Crystal, Case, Theory, Remark, Result
bare wurtzite ZnO(10-10), "surface Zn atom (bonded to 3 O, and to N of the adsorbate; 0.3 Å above the adsorbate-free surface's top heavy atom) beside the adsorbed product of the step SiH2(NEt2)2 → SiH2(NEt2)* + NEt2*, coverage 0.75 per nm²", HSE06 ΔSCF on r2SCAN+rVV10 geometries, "its lab check passed, but had no case like this; the product may have lower forms", XPS chemical shift of Zn 2p3/2 from the substrate component 0.97 eV
fluorinated m-HfO2(-111) slab with 18.3 F atoms per nm² of surface, "Zn atom (bonded to 2 C) of intact adsorbed ZnEt2, areal coverage of 0.76 per square nanometer", r2SCAN ΔSCF on r2SCAN+rVV10 geometries, "not checked against measurements; the surface is metastable, as it has a lower form; a bond of the surface opens", chemical shift of the Zn 2p3/2 binding energy relative to Zn bonded to 2 C in gaseous ZnEt2 -0.30 eV; initial-state part of the Zn 2p3/2 shift (relative to Zn bonded to 2 C in gaseous ZnEt2) 0.69 eV; final-state (screening) part of the Zn 2p3/2 shift (relative to Zn bonded to 2 C in gaseous ZnEt2) -0.99 eV
bare zinc-blende ZnS(110), "surface Zn atom (bonded to 3 S, and to Cl of the adsorbate; 0.3 Å below the adsorbate-free surface's top heavy atom) beside intact adsorbed SiMe3Cl, coverage 0.82 per nm²", HSE06 ΔSCF on r2SCAN+rVV10 geometries, "its lab check passed, but had no case like this", XPS chemical shift of Zn 2p3/2 from the substrate component 0.06 eV